{"formula": "TlSrInTe₃", "sg": "#63", "xc": "r2SCAN+rVV10", "theoretical band gap [eV]": 1.07}
{"formula": "Ba3Cr2O8", "sg": "Cc", "xc": "r2SCAN+U", "theoretical band gap [eV]": 0.56}